Calculated properties

We ran DFT-HSE06 on rubidium bromate [R3m] and found that its calculated band gap is 5.41 eV.
When Ca2Au2Al [C2/m] is calculated with DFT-r2SCAN, the lightness in the CIE L*a*b* color space is 84, the CIELAB a* (+ red, − green) is 0.00, the CIELAB b* is 6 and the C* (CIELAB color) is 6.